Calculated properties

The reaction RuCpEt(CO)2 → Ru(C5H5)Et(CO)* + CO* (RuCpEt(CO)2 = dicarbonyl(cyclopentadienyl)(ethyl)ruthenium) at a full inhibitor layer of aniline (bound by aniline → C6H6N* + ½ H2; 5.4 per nm²), less one molecule per cell, on clean Cu(111) (1.48 nm² supercell) was studied in rev-vdW-DF2//r2SCAN+rVV10 (remark: not checked against measurements; a lower path may exist; a surface atom is drawn up, over an unknown barrier; from a constrained structure, not a true saddle; the inhibitors move aside, over an unknown barrier), where its ΔE‡ relative to the separated reactants equals 3.04 eV, its activation energy Ea referenced to the adsorbed state equals 3.55 eV and its TS energy on the inhibited surface relative to that on the uninhibited surface, each at its best site equals 3.21 eV.

Within transition-state theory on r2SCAN+rVV10, the reaction Ru(dmbd)(CO)3 → Ru(dmbd)(CO)2* + CO (Ru(dmbd)(CO)3 = tricarbonyl(2,3-dimethylbutadiene)ruthenium) on TiN(111), with a full layer of NH in the places of the next N (0.93 nm² cell, gas at 10 Pa) (remark: this method missed its lab check on sticking probabilities; a product has no bond to the surface, and might desorb; the saddle may be that of another motion) is found to have a log10 of net reaction events per site per second at 150 °C, disregarding competing reactions of -12.0, a log10 of net reaction events per site per second at 250 °C, disregarding competing reactions of -9.7, a log10 of net reaction events per site per second at 350 °C, disregarding competing reactions of -8.1 and a log10 of net reaction events per site per second at 450 °C, disregarding competing reactions of -6.9.

Within r2SCAN+rVV10, (1-ethyl-1,4-cyclohexadiene)(ethylbenzene)ruthenium adsorbed on dried a-SiO2 substrate with strained Si exposed at the surface and free OH at 1.4 groups/nm² (1.45 nm² supercell) (remark: a lower, reacted state exists; one patch of a glass that a learned potential made; the slab has a lower form) is found to have a minimum interatomic distance between Ru of the adsorbed molecule and H of the substrate surface of 2.80 angstrom and a net Bader charge on the adsorbed molecule of 0.05 e.

The reaction O-H* + MoO2(acac)2 → O-MoO2(acac)* + Hacac (MoO2(acac)2 = bis(acetylacetonato)dioxomolybdenum) at a full inhibitor layer of bis(dimethylamino)dimethylsilane (bound by SiMe2(NMe2)2 + H* → SiC4H12N* + C2H7N; 1.8 per nm²) on amorphous Al2O3 with 7.2 OH per nm² (1.11 nm² cell, gas at 10 Pa) was studied in transition-state theory on optB88-vdW//r2SCAN+rVV10 (remark: not checked against measurements; one patch of a glass that a learned potential made; the slab has a lower form; with estimated vibrations), where its activation energy from the local Arrhenius slope for gaseous product desorption at 250 °C equals 0.68 eV and its log10(k_des/s⁻¹) of the gaseous product at 250 °C equals 11.4.

Within transition-state theory on optB88-vdW//r2SCAN+rVV10, the reaction Ir(acac)3 → C15H20IrO6* + H* (by C-H scission; Ir(acac)3 = tris(acetylacetonato)iridium) on bare Ru(0001) (1.57 nm² cell, gas at 10 Pa) (remark: r2SCAN+rVV10 missed its lab check on sticking probabilities; assumes that the H is carried off; crowded by its periodic images; the adsorbed molecule has a nearly broken bond) is found to have a log10 of net reaction events per site per second at 150 °C, disregarding competing reactions of 1.3, a log10 of net reaction events per site per second at 250 °C, disregarding competing reactions of 3.5, a log10 of net reaction events per site per second at 350 °C, disregarding competing reactions of 4.0 and a log10 of net reaction events per site per second at 450 °C, disregarding competing reactions of 3.9.

The reaction N-H* + Al(iBu)3 → N-Al(iBu)2* + isobutane (Al(iBu)3 = triisobutylaluminium) on amorphous Si3N4 with surface densities of 4.3 NH2 and 4.3 NH per nm² (supercell area 2.33 nm², p_gas = 10 Pa) was studied in transition-state theory on ωB97M-V//r2SCAN+rVV10 (remark: r2SCAN+rVV10 missed its lab check on sticking probabilities; a lower path may exist; its edge-sharing tetrahedra may be unusually reactive; one patch of a glass that a learned potential made; the slab has a lower form), where its log10 of net reaction events per site per second at 150 °C, disregarding competing reactions equals -3.9, its log10 of net reaction events per site per second at 250 °C, disregarding competing reactions equals -1.1, its log10 of net reaction events per site per second at 350 °C, disregarding competing reactions equals 0.6 and its log10 of net reaction events per site per second at 450 °C, disregarding competing reactions equals 0.2.

The reaction MoO2Br2 → MoO2Br2* (between the inhibitors) at a full inhibitor layer of butanethiol (bound by BuSH → C4H9S* + ½ H2; 6.1 per nm²), less one molecule per cell, on clean W(110) (supercell area 1.48 nm², p_gas = 10 Pa) was studied in transition-state theory on r2SCAN+rVV10 (remark: not checked against measurements; from a constrained structure, not a true saddle; the adsorbed precursor is ionized, so this holds only at about one per cell; the inhibitors move aside, over an unknown barrier; the reference layer relaxed to a lower form; the top may be a constrained point on the way into the layer; with estimated vibrations), where its log10 of the frequency factor for reaction of the adsorbed molecule in s⁻¹ at 400 °C equals 12.2 and its log10 k_fwd (k_fwd in s⁻¹, adsorbed reactant) at 400 °C equals 7.5.

The reaction O-H* + HfCl4 → O-HfCl3* + HCl at a full inhibitor layer of octylphosphonic acid (bound by OctPO3H2 + OH* → PC8H17O3* + H* + H2O; 5.0 per nm²) on non-crystalline HfO2 with 6.7 surface OH groups per square nanometer (1.19 nm² supercell) was studied in r2SCAN+rVV10 (remark: not checked against measurements; a surface atom is drawn up, over an unknown barrier; from a constrained structure, not a true saddle; one patch of a glass that a learned potential made; the reference layer relaxed to a lower form), where its ΔE‡ relative to the separated reactants equals 4.94 eV, its activation energy Ea referenced to the adsorbed state equals 5.30 eV and its TS energy on the inhibited surface relative to that on the uninhibited surface, each at its best site equals 6.58 eV.

The reaction O-[C6H11]* + Hf(NMe2)4 → O-Hf(NMe2)3* + [C6H11]NMe2* (Hf(NMe2)4 = tetrakis(dimethylamido)hafnium) at a full inhibitor layer of 3-hexyne (bound by hexyne + H* → C6H11*; 2.8 per nm²), less one molecule per cell, on OH-terminated wz-CoO(0001), 5.7 bridge-bonded OH per nm², a model for cobalt's native oxide (1.40 nm² supercell) was studied in r2SCAN+rVV10 (remark: not checked against measurements), where its E(adsorbed products) − E(separated reactants) equals -0.79 eV.

The reaction [C4H9S]* + Si(OH)(OtBu)3 → OH* + [C4H9S]Si(OtBu)3 (Si(OH)(OtBu)3 = tris(tert-butoxy)(hydroxy)silane) at a full inhibitor layer of butanethiol (bound by BuSH → C4H9S* + ½ H2; 5.9 per nm²), less one molecule per cell, on clean Mo(110) (1.54 nm² supercell) was studied in optB88-vdW//r2SCAN+rVV10 (remark: not checked against measurements; a surface atom is drawn up, over an unknown barrier; from a constrained structure, not a true saddle), where its ΔE‡ relative to the separated reactants equals 6.54 eV and its activation energy Ea referenced to the adsorbed state equals 7.58 eV.

Within transition-state theory on optB88-vdW//r2SCAN+rVV10, the reaction O-H* + Ru(EtCp)2 → O-Ru(EtCp)* + EtCpH (Ru(EtCp)2 = bis(ethylcyclopentadienyl)ruthenium) at a full inhibitor layer of pyridine (bound by pyridine → pyridine*; 1.9 per nm²) on native-oxide model for ruthenium consisting of a disordered RuO2 layer on Ru(0001) with 3.8 OH per square nanometre (supercell area 1.57 nm², p_gas = 10 Pa) (remark: not checked against measurements; an unconfirmed saddle; its electronic state is in doubt; one patch of a glass that a learned potential made; the reference layer relaxed to a lower form; the separated products may be too high; with estimated vibrations) is found to have a log10 of net reaction events per site per second at 150 °C, disregarding competing reactions of -7.5, a log10 of net reaction events per site per second at 250 °C, disregarding competing reactions of -5.5 and a log10 of net reaction events per site per second at 350 °C, disregarding competing reactions of -4.8.

The reaction Ru(Et-chd)* + H2 → Ru(H2)* + Et-chd (with the co-reactant's H-H bond parted) on amorphous Ta2O5 with 4.7 OH per nm², carrying the product of Ru(PhEt)(Et-chd) → RuC8H12* + C8H10* (and then C8H10 leaves to the gas) (1.27 nm² supercell) was studied in optB88-vdW//r2SCAN+rVV10 (remark: not checked against measurements; a barrierless path may exist; a higher saddle may lie on the way; a lower path may exist; one patch of a glass that a learned potential made; the precursor's own reaction is doubtful; the slab has a lower form), where its ΔE‡ relative to the separated reactants equals 1.16 eV.

Within r2SCAN+rVV10, the reaction O-H* + MoO2(acac)2 → O-MoO(OH)(acac)2* (MoO2(acac)2 = bis(acetylacetonato)dioxomolybdenum) on hydroxylated m-ZrO2(-111) with 4.5 bridging OH/nm² (1.33 nm² supercell) (remark: crowded by its periodic images) is found to have a net Bader charge of the reacting H atom at the TS of 0.60 e and a net Bader charge of the reacting Mo atom at the TS of 2.81 e.

Within transition-state theory on r2SCAN+rVV10, the reaction O-H* + Ru(tmm)(CO)3 → O-Ru(CO)3(tmm·H)* (Ru(tmm)(CO)3 = tricarbonyl(trimethylenemethane)ruthenium) at a full inhibitor layer of (dimethylamino)trimethylsilane (bound by SiMe3(NMe2) + H* → SiC3H9* + C2H7N; 3.3 per nm²), less one molecule per cell, on Si0.5Ge0.5(100) surface with each dimer's Si bearing OH and its Ge bearing H, on alternate sides of the dimer row (supercell area 1.22 nm², p_gas = 10 Pa) (remark: not checked against measurements; one random arrangement of the alloy; with estimated vibrations) is found to have an Arrhenius activation energy referenced to the adsorbed state at 250 °C of 1.43 eV, a log10 of the frequency factor for reaction of the adsorbed molecule in s⁻¹ at 250 °C of 12.0, a log10 k_fwd (k_fwd in s⁻¹, adsorbed reactant) at 250 °C of -1.7, a common logarithm of the rate coefficient for the reverse process (per second) at 250 °C of 3.7 and a lg(rf / s⁻¹) per site, reverse reaction excluded, T = 250 °C of -10.7.

The reaction Mo(cht)(CO)3 → Mo(cht)(CO)2* + CO* (Mo(cht)(CO)3 = tricarbonyl(cycloheptatriene)molybdenum) on bare cubic TaN(100), distorted (1.54 nm² cell, gas at 10 Pa) was studied in transition-state theory on optB88-vdW//r2SCAN+rVV10 (remark: r2SCAN+rVV10 missed its lab check on sticking probabilities; a structure isn't fully relaxed; its electronic state is in doubt; the adsorbed molecule has a nearly broken bond; the ideal slab's distortion is peculiar to this cell; with estimated vibrations), where its log10 k_fwd (k_fwd in s⁻¹, adsorbed reactant) at 250 °C equals -2.1.